DFT results

Within r2SCAN+rVV10, La4Bi2AsN2 [C2/m] is found to have a shear modulus of 20.0 GPa, a Young's modulus of 51.1 GPa, a Poisson ratio of 0.28, a density of 6.48 g/cm³, a hydrostatic bulk modulus of 36.0 GPa and a universal anisotropy index of 1.7. Sr₂Ir₂In [C2/c, monoclinic] was studied in r2SCAN, where its shear modulus equals 32.1 GPa, its Young's modulus equals 83.6 GPa, its Poisson ratio equals 0.30, its density equals 9.01 g/cm³, its hydrostatic bulk modulus equals 69.5 GPa and its universal anisotropy index equals 0.33. Ba₃ZrSn₂O₉ [P3̄m1, trigonal] was studied in r2SCAN, where its shear modulus equals 100 GPa, its Young's modulus equals 249 GPa, its Poisson ratio equals 0.24, its density equals 6.83 g/cm³, its hydrostatic bulk modulus equals 161 GPa and its universal anisotropy index equals 0.00. Ca8PdAu2 [C2/m] was studied in r2SCAN, where its shear modulus equals 9.5 GPa, its Young's modulus equals 25.6 GPa, its Poisson ratio equals 0.35, its density equals 3.60 g/cm³, its hydrostatic bulk modulus equals 27.9 GPa and its universal anisotropy index equals 2.4. KNd2NbO6 [C2/m] was studied in r2SCAN, where its shear modulus equals 52.9 GPa, its Young's modulus equals 136 GPa, its Poisson ratio equals 0.29, its density equals 5.66 g/cm³, its hydrostatic bulk modulus equals 108 GPa and its universal anisotropy index equals 0.42. ordered In₀.₅Ga₀.₅S [C2/c, monoclinic] was studied in r2SCAN+rVV10, where its shear modulus equals 13.1 GPa, its Young's modulus equals 33.8 GPa, its Poisson ratio equals 0.29, its density equals 4.35 g/cm³, its hydrostatic bulk modulus equals 23.5 GPa and its universal anisotropy index equals 3.2. Within r2SCAN+rVV10, ordered LaSb₀.₂P₀.₈ [C2/m, monoclinic] is found to have a shear modulus of 43.9 GPa, a Young's modulus of 109 GPa, a Poisson ratio of 0.25, a density of 5.38 g/cm³, a hydrostatic bulk modulus of 72.0 GPa and a universal anisotropy index of 0.78. Cs3GeTe3 [C2/c] was studied in r2SCAN+rVV10, where its shear modulus equals 8.5 GPa, its Young's modulus equals 21.0 GPa, its Poisson ratio equals 0.24, its density equals 4.65 g/cm³, its hydrostatic bulk modulus equals 13.0 GPa and its universal anisotropy index equals 0.41.